crystal  case  functional  remark  quadrupole coupling C_Q of ²H [MHz]  field-gradient asymmetry η
amorphous indium gallium zinc oxide with an atomic ratio of In:Ga:Zn = 4:1:1  H atom (of a hydroxyl; nearest O at 0.969 and 2.29 Å; its O has Zn at 2.06 Å (which has 4 O), In at 2.28 Å (6 O), In at 2.32 Å (5 O)) at interstitial H (charge -1; as a hydroxyl; nearest metals Zn at 2.4 Å, In at 2.6 Å, In at 2.7 Å, In at 3.0 Å and In at 3.3 Å)  HSE06 on r2SCAN geometries  such values missed their lab check, which had only other elements; a learned potential made the glass; metals trap two of the electrons, and in HSE06 such forms are almost never as stable as charge +1; includes a lasting rearrangement of the glass  0.294  0.04
amorphous Ga-Zn oxide (Ga:Zn = 1:2)  H atom (neighbours Zn at 1.67 Å (which has 3 O), Zn at 1.76 Å (3 O), Zn at 1.92 Å (3 O); nearest O at 2.46 and 2.78 Å; H at 2.07 Å) at an O vacancy holding two H (charge 0; as two H on metals; the missing O was bonded to 1 Ga and 3 Zn; nearest metals Zn at 2.0 Å, Ga at 2.2 Å, Zn at 2.3 Å, Zn at 2.3 Å and Ga at 3.3 Å)  DFT (r2SCAN)  such values missed their lab check, which had only other elements; a learned potential made the glass  -0.046  0.16